Calculated properties

Calculations on Fe₂HfN₃ (space group P-3m1, #164) with r2SCAN yield an average volume per atom of 12 Å³ per atom.

Calculations on Cs₂SiH₂Br₄ (space group P4/mmm, #123) with r2SCAN+rVV10 yield a formation energy from the elements of -1.1 eV atom⁻¹.

With r2SCAN, we obtain for GdHg₃ (space group P6₃/mmc, #194) a net magnetization of 0.0 μ_B/atom.

Calculations on the (112) surface of YAu2Si2 (space group I4/mmm) with r2SCAN yield a work function φ of 4.5 eV.